r2SCAN+rVV10 gives SrPr4Pt5 (space group Cmcm) a ρ of 11.02 g/cm3, a formation energy ΔEcp relative to the most competing phases of 12 meV atom⁻¹ and a density of states at the Fermi energy of 0.57 per eV per atom.